PBEsol gives the sodium lithium manganese oxide NaLiMn₂O₄ (P2) a minimum distance from O to its nearest neighbors of 1.879 angstrom and a largest O–ligand distance in the first coordination shell of 2.342 angstrom.
PBEsol predicts that ordered W₀.₅Mo₀.₅O₃ (P2₁) has a minimum distance from O to its nearest neighbors of 1.737 angstrom and a largest O–ligand distance in the first coordination shell of 1.921 angstrom.
PBEsol predicts that the lead ruthenium oxide PbRu₃O₈ (C2/m) has a minimum distance from O to its nearest neighbors of 1.907 angstrom and a largest O–ligand distance in the first coordination shell of 2.361 angstrom.
PBE predicts that the niobium tungsten vanadium oxide Nb₂WVO₈ (C2/m) (remark: not the ground state) has a minimum distance from O to its nearest neighbors of 1.967 angstrom and a largest O–ligand distance in the first coordination shell of 2.072 angstrom.
PBEsol gives Mg2Zn5O7 (Cm) a minimum distance from O to its nearest neighbors of 1.964 angstrom and a largest O–ligand distance in the first coordination shell of 1.985 angstrom.
r2SCAN predicts that monoclinic Na₂CO₃ has a minimum distance from O to its nearest neighbors of 1.286 angstrom and a largest O–ligand distance in the first coordination shell of 1.288 angstrom.
PBEsol gives the tantalum vanadium oxide TaVO₅ (Pm) a minimum distance from O to its nearest neighbors of 1.670 angstrom and a largest O–ligand distance in the first coordination shell of 2.151 angstrom.
PBEsol predicts that the indium gallium aluminum oxide In₂GaAlO₆ (Cm) has a minimum distance from O to its nearest neighbors of 1.861 angstrom and a largest O–ligand distance in the first coordination shell of 2.367 angstrom.
PBEsol predicts that the hafnium vanadium oxide HfVO₄ (P2₁/c) has a minimum distance from O to its nearest neighbors of 1.901 angstrom and a largest O–ligand distance in the first coordination shell of 2.096 angstrom.
PBEsol predicts that SnGeSi₂O₈ (Pm) has a minimum distance from O to its nearest neighbors of 1.780 angstrom and a largest O–ligand distance in the first coordination shell of 2.088 angstrom.
PBE predicts that Fe2WMoO8 (P2) has a minimum distance from O to its nearest neighbors of 1.815 angstrom and a largest O–ligand distance in the first coordination shell of 2.160 angstrom.
PBEsol gives Sn₂GeSiO₈ (C2) a minimum distance from O to its nearest neighbors of 1.639 angstrom and a largest O–ligand distance in the first coordination shell of 1.967 angstrom.
PBE gives ZrTiN₂O (Cc) a minimum distance from O to its nearest neighbors of 2.005 angstrom and a largest O–ligand distance in the first coordination shell of 2.229 angstrom.
r2SCAN gives clinoenstatite (MgSiO3) (P21/c) a minimum distance from O to its nearest neighbors of 1.589 angstrom and a largest O–ligand distance in the first coordination shell of 1.681 angstrom.
PBE predicts that ordered Sn₀.₂₅Si₀.₇₅O₂ (C2) has a minimum distance from O to its nearest neighbors of 1.623 angstrom and a largest O–ligand distance in the first coordination shell of 1.641 angstrom.
LDA gives monoclinic Sr₂ZnWO₆ a minimum distance from O to its nearest neighbors of 1.915 angstrom and a largest O–ligand distance in the first coordination shell of 2.066 angstrom.
PBEsol predicts that H2CdO2 (Cm) (-2% uniaxial strain along [100]) (remark: doubtful) has a minimum distance from O to its nearest neighbors of 0.987 angstrom.
PBEsol gives Mg2GeSiO6 (Cc) a minimum distance from O to its nearest neighbors of 1.614 angstrom and a largest O–ligand distance in the first coordination shell of 1.799 angstrom.
PBEsol gives Ge₂CO₆ (C2) a minimum distance from O to its nearest neighbors of 1.394 angstrom and a largest O–ligand distance in the first coordination shell of 1.738 angstrom.
PBEsol gives the silver zinc gallium oxide AgZn₂GaO₄ (P2/m) a minimum distance from O to its nearest neighbors of 1.981 angstrom and a largest O–ligand distance in the first coordination shell of 2.271 angstrom.
r2SCAN predicts that Pb2MoO5 (C2/m) has a minimum distance from O to its nearest neighbors of 1.767 angstrom and a largest O–ligand distance in the first coordination shell of 2.315 angstrom.
PBE+D3(BJ) predicts that Zn₂SO₄ (P2/c) has a minimum distance from O to its nearest neighbors of 1.476 angstrom and a largest O–ligand distance in the first coordination shell of 1.509 angstrom.
r2SCAN+D3(BJ) gives AgNO₂ (Imm2) (remark: doubtful) a minimum distance from O to its nearest neighbors of 1.251 angstrom and a largest O–ligand distance in the first coordination shell of 1.251 angstrom.
PBEsol predicts that SnSi₂O₆ (C2) has a minimum distance from O to its nearest neighbors of 1.624 angstrom and a largest O–ligand distance in the first coordination shell of 1.638 angstrom.